{"compound": "KBa7Sr7Gd(O2)16", "space_group": "P1, no. 1", "method": "HSE06", "calculated band-gap energy [eV]": 4.61}
{"compound": "Na8Bi3Nb4SbO24", "space_group": "R3", "system": "interstitial Cu", "method": "r2SCAN", "binding energy Eb of one inserted Cu atom [eV]": 0.50, "ΔV on adding one Cu atom [Å³]": 17.8, "change in total magnetic moment of the cell on adding one Cu atom [μ_B]": 1}
{"compound": "YCr4C4", "space_group": "P4_2/nmc, no. 137", "method": "r2SCAN", "maximum local magnetic moment [μ_B]": 2.16, "magnetization [T]": 0.00, "absolute value of the spin polarization at EF [%]": 0.00, "E(lowest non-FM order) − E(FM) [meV per magnetic atom]": -159}
{"compound": "PbZn(BO3)2", "space_group": "R-3", "method": "r2SCAN+rVV10", "V/N [Å^3/atom]": 10.1}